formula  symmetry  method  result
Na2CuMgF6  P2_1/c  r2SCAN+U  copper 3d occupation number per atom 9.1; DOS-weighted average of E − E_VBM over occupied Cu 3d states -2.98 eV; fluorine 2p occupation number per atom 5.8; DOS-weighted average of E − E_VBM over occupied F 2p states -2.85 eV
Na2FePdO4  P2/m  r2SCAN+U  iron 3d occupation number per atom 5.7; occupied Fe 3d band centre relative to EF -7.05 eV; palladium 4d occupation number per atom 8.2; occupied Pd 4d band centre relative to EF -3.96 eV; oxygen 2p occupation number per atom 5.1; occupied O 2p band centre relative to EF -4.15 eV
CaAl12  I4/mmm  r2SCAN  aluminum 3p occupation number per atom 2.1; occupied Al 3p band centre relative to EF -4.20 eV
MgVSn4  I4/mcm  r2SCAN  vanadium 3d occupation number per atom 4.0; occupied V 3d band centre relative to EF -1.33 eV; tin 5s occupation number per atom 1.6; occupied Sn 5s band centre relative to EF -6.96 eV; tin 5p occupation number per atom 2.8; occupied Sn 5p band centre relative to EF -2.87 eV
Sr2FeF7  P21/c  r2SCAN+U  iron 3d occupation number per atom 5.5; DOS-weighted average of E − E_VBM over occupied Fe 3d states -4.82 eV; fluorine 2p occupation number per atom 5.7; DOS-weighted average of E − E_VBM over occupied F 2p states -1.48 eV
C28H26FeN4O18  P-1  r2SCAN+rVV10  carbon 2p occupation number per atom 2.2; occupied C 2p band centre relative to EF -6.83 eV; oxygen 2p occupation number per atom 4.6; occupied O 2p band centre relative to EF -5.47 eV
ABW-type LiZnAsO4·H2O  -  r2SCAN  zinc 3d occupation number per atom 9.9; DOS-weighted average of E − E_VBM over occupied Zn 3d states -3.67 eV; hydrogen 1s occupation number per atom 0.3; DOS-weighted average of E − E_VBM over occupied H 1s states -6.60 eV; arsenic 4s occupation number per atom 0.5; DOS-weighted average of E − E_VBM over occupied As 4s states -8.31 eV
BaRhS2  Cmcm  r2SCAN+rVV10  barium 5p occupation number per atom 6.0; occupied Ba 5p band centre relative to EF -12.75 eV; rhodium 4d occupation number per atom 8.0; occupied Rh 4d band centre relative to EF -2.21 eV; sulfur 3p occupation number per atom 4.9; occupied S 3p band centre relative to EF -3.11 eV